Calculated properties

At the r2SCAN+rVV10 level, MoH2Br8 (C2/m) shows an average volume per atom of 26 Å³ per atom.

At the r2SCAN level, Ba2SrZn6 (P6/mmm) shows a formation energy from the elements of -0.2 eV per atom.

At the r2SCAN+U level, NiAu2GaO6 (C2/c) shows a magnetization M of 0.0 Bohr magnetons per atom.

According to r2SCAN, Ba2Sr2Au3 (I213) has a bulk modulus K of 28 GPa.